Calculated properties

We ran r²SCAN+rVV10 on ferroelectric orthorhombic (Pca2_1) Hf0.5Zr0.5O2(001) sandwiched between short-circuited Si-terminated CoSi2(001) electrodes (8 cation planes thick, ordered alloy, fluorite-type CoSi2 strained to fit the film, abrupt single-domain model, polarization counted from cubic fluorite, with 1/2 O removed for each outermost cation at its top interface, polarized away from the top interface) (remark: not checked against measurements; the electrode is strained by up to 5.1%) and found that its out-of-plane zero-field polarization of the structure in the film's middle (counted from cubic fluorite) is 52.8 μC/cm², its electric displacement field in the film's middle is 52.3 μC/cm² and its out-of-plane strain in the film's middle (relative to the bulk at the same in-plane lattice) is 0.0 %.
When a ferroelectric o-phase (Pca21) Hf0.5Zr0.5O2 (111) layer between two grounded Ru (0001) contacts (6 cation planes thick, ordered alloy, hcp Ru strained to fit the film, abrupt single-domain model, polarization relative to cubic fluorite, Nb replacing the metal in the top electrode's first plane, P pointing toward the top interface) is calculated with r²SCAN+rVV10 (remark: not checked against measurements; the film became distorted at an interface), the out-of-plane zero-field polarization of the structure in the film's middle (counted from cubic fluorite) is 26.3 μC/cm², the electric displacement field in the film's middle is 24.5 μC/cm², the out-of-plane strain in the film's middle (relative to the bulk at the same in-plane lattice) is 0.1 % and the mean out-of-plane polar cation-anion offset in the bulk is 0.17 Å.
We ran r²SCAN+rVV10 on a ferroelectric o-phase (Pca21) ZrO2 (001) layer between two grounded Mo (110) contacts (8 cation planes thick, bcc Mo strained to fit the film, abrupt single-domain model, polarization counted from cubic fluorite, with 1/2 O added and 1/2 H added for each outermost cation at its top interface, polarized toward the top interface) (remark: not checked against measurements) and found that its out-of-plane zero-field polarization of the structure in the film's middle (counted from cubic fluorite) is 52.8 μC/cm², its electric displacement field in the film's middle is 52.5 μC/cm², its out-of-plane strain in the film's middle (relative to the bulk at the same in-plane lattice) is 0.0 % and its mean out-of-plane polar cation-anion offset in the bulk is 0.29 Å.
We ran r²SCAN+rVV10 on a shorted capacitor of polar (Pca21) Hf0.5Zr0.5O2 (001) between RuAl(110) electrodes (8 cation planes thick, ordered alloy, CsCl-type RuAl strained to fit the film, abrupt single-domain model, polarization counted from cubic fluorite, with 1/2 O added for each outermost cation at its top interface, polarized toward the top interface) (remark: not checked against measurements) and found that its out-of-plane zero-field polarization of the structure in the film's middle (counted from cubic fluorite) is 54.8 μC/cm², its electric displacement field in the film's middle is 54.9 μC/cm², its out-of-plane strain in the film's middle (relative to the bulk at the same in-plane lattice) is 0.0 % and its mean out-of-plane polar cation-anion offset in the bulk is 0.29 Å.
We ran r²SCAN+rVV10 on a short-circuited Pt(111)/wurtzite Al0.67Sc0.33N(0001)/Pt(111) capacitor (thickness 8 cation planes, zigzag-ordered alloy, fcc Pt electrode strained to the film, abrupt single-domain model, top-interface electrode layer adjacent to the film made entirely of Mo, polarization oriented away from the top interface) (remark: not checked against measurements; an electrode reconstructed) and found that its out-of-plane zero-field polarization of the structure in the film's middle (counted from the layered hexagonal structure) is 114.0 μC/cm², its electric displacement field in the film's middle is 118.2 μC/cm² and its out-of-plane strain in the film's middle (relative to the bulk at the same in-plane lattice) is 1.0 %.
When the Hf(0001)/w-Ga0.67Sc0.33N(0001)/Hf(0001) junction in short circuit (film thickness 8 cation layers, ordered zigzag chains of the minor cation, hcp Hf constrained to the film's in-plane lattice, one domain) is calculated with r²SCAN+rVV10 (remark: not checked against measurements; an interface reacted), the out-of-plane zero-field polarization of the structure in the film's middle (counted from the layered hexagonal structure) is 117.6 μC/cm² and the out-of-plane strain in the film's middle (relative to the bulk at the same in-plane lattice) is 0.0 %.
When tetragonal P4mm BaTiO3 (001) grown on a SrO-terminated SrRuO3(001) bottom electrode and capped with a Pd(001) top electrode, in short circuit (17 cation planes ending in TiO2, cubic perovskite SrRuO3 and fcc Pd electrodes coherently matched to the film, abrupt single-domain model, P pointing from the top interface toward the bottom after self-switching from the opposite polarity) is calculated with r²SCAN+rVV10 (remark: not checked against measurements; a band edge is near the Fermi level in r2SCAN+rVV10, so carriers may spill into the film), the out-of-plane zero-field polarization of the structure in the film's middle is 30.9 μC/cm².
We ran r²SCAN+rVV10 on a zero-bias junction of w-Zn0.67Mg0.33O(0001) with Ta-terminated TaC(111) on both sides (8 cation planes across the film, ordered cation sublattice with zigzag chains of the minority species, film's in-plane lattice imposed on NaCl-type TaC, no domain walls) (remark: not checked against measurements; an interface reacted; a band edge is near the Fermi level in r2SCAN+rVV10, so carriers may spill into the film) and found that its out-of-plane zero-field polarization of the structure in the film's middle (counted from the layered hexagonal structure) is 81.8 μC/cm² and its electric displacement field in the film's middle is 81.2 μC/cm².
When a ferroelectric o-phase (Pca21) HfO2 (001) layer between two grounded Mo (110) contacts (8 cation planes thick, bcc Mo strained to fit the film, abrupt single-domain model, polarization counted from cubic fluorite, with 1/2 N added for each outermost cation at its top interface, polarized toward the top interface) is calculated with r²SCAN+rVV10 (remark: not checked against measurements), the out-of-plane zero-field polarization of the structure in the film's middle (counted from cubic fluorite) is 54.4 μC/cm², the electric displacement field in the film's middle is 54.3 μC/cm², the out-of-plane strain in the film's middle (relative to the bulk at the same in-plane lattice) is 0.0 % and the mean out-of-plane polar cation-anion offset in the bulk is 0.29 Å.
When a shorted capacitor of wurtzite Al0.67Sc0.33N (0001) between Mo(110) electrodes (8 cation planes thick, ordered alloy with zigzag chains of the rarer cation, bcc Mo strained to fit the film, abrupt single-domain model, with 1/3 N removed for each outermost cation at its top interface, polarized away from the top interface) is calculated with r²SCAN+rVV10 (remark: not checked against measurements), the out-of-plane zero-field polarization of the structure in the film's middle (counted from the layered hexagonal structure) is 109.7 μC/cm², the electric displacement field in the film's middle is 111.5 μC/cm², the out-of-plane strain in the film's middle (relative to the bulk at the same in-plane lattice) is 0.4 % and the mean out-of-plane polar cation-anion offset in the bulk is 0.50 Å.
When a shorted metal-insulator-metal capacitor with HfN(110) electrodes and a wurtzite AlN(0001) dielectric (8-cation-layer monodomain film, abrupt interfaces, NaCl-type HfN strained to match) is calculated with r²SCAN+rVV10 (remark: not checked against measurements), the out-of-plane zero-field polarization of the structure in the film's middle (counted from the layered hexagonal structure) is 131.8 μC/cm², the electric displacement field in the film's middle is 129.1 μC/cm², the out-of-plane strain in the film's middle (relative to the bulk at the same in-plane lattice) is -0.3 % and the mean out-of-plane polar cation-anion offset in the bulk is 0.59 Å.
When a shorted capacitor of monoclinic (P21/c) HfO2 (001) between Ru(0001) electrodes (8 cation planes thick, clamped to the polar phase's lattice, twofold axis a along the polar phase's long axis, hcp Ru strained to fit the film, abrupt single-domain model) is calculated with r²SCAN+rVV10 (remark: not checked against measurements; the electrode is strained by up to 6.4%), the out-of-plane zero-field polarization of the structure in the film's middle (counted from cubic fluorite) is 0.0 μC/cm², the electric displacement field in the film's middle is 0.0 μC/cm² and the out-of-plane strain in the film's middle (relative to the bulk at the same in-plane lattice) is 0.4 %.
We ran r²SCAN+rVV10 on the Ru(0001)/w-AlN(0001)/Ru(0001) junction in short circuit (8 cation planes thick, hcp Ru strained to fit the film, abrupt single-domain model, with 1/3 N added for each outermost cation at its top interface, polarized away from the top interface) (remark: not checked against measurements) and found that its out-of-plane zero-field polarization of the structure in the film's middle (counted from the layered hexagonal structure) is 136.9 μC/cm², its electric displacement field in the film's middle is 138.6 μC/cm², its out-of-plane strain in the film's middle (relative to the bulk at the same in-plane lattice) is 0.1 % and its mean out-of-plane polar cation-anion offset in the bulk is 0.59 Å.